Formula & Space group & Case & Method & Remark & Result \\
\hline
NbCo2B2 & Cmc21, orthorhombic & (010) face, 9.5 Å film & DFT-r2SCAN & - & average nearest-neighbor distance ⟨dNN⟩ 2.020 Å; film thickness t from the outermost nuclear positions 7.904 Å; closest atom–atom distance 1.768 Å \\
Ca2Ru3O10 & C2/m, monoclinic & - & DFT-r2SCAN & - & E_f -1.62 eV atom⁻¹ \\
Mg2C3 & Pnnm, orthorhombic & substitutional Re on the Mg site, 12.5% Re & DFT (LDA) & doubtful & total spin moment ms of the cell 0.052 μB; maximum site-projected spin moment 0.023 μB \\
CaPdAuAg & I-4m2 & (100) surface, 4.2 Å film & HISS & - & electron work function 3.46 eV \\